Calculated properties

formula & symmetry & system & method & result \\
\hline
TiZrPb$_{2}$O$_{6}$ & R3m & Pb-site Nb, Wyckoff 3a site, 9-fold coordinated by O, mean neighbour distance 2.77 Å & DFT-r2SCAN & Q$_{Bader}$(Nb), q = +3 2.79 e; Q$_{Bader}$(Nb), q = +2 2.43 e; Q$_{Bader}$(Nb), q = +1 2.11 e; Q$_{Bader}$(Nb), q = 0 1.89 e; Q$_{Bader}$(Nb), q = -1 1.70 e \\
Ge$_{4}$SeS$_{3}$ & P$\bar{1}$ & Ge-site Nb, ordered compound, not a random alloy, Wyckoff site 2i, 3 × S at d$_{avg}$ = 2.44 Å & r²SCAN+rVV10 & Q$_{Bader}$(Nb), q = +2 1.71 e; Q$_{Bader}$(Nb), q = +1 1.54 e; Q$_{Bader}$(Nb), q = 0 1.35 e; Q$_{Bader}$(Nb), q = -1 1.29 e; Q$_{Bader}$(Nb), q = -2 1.24 e \\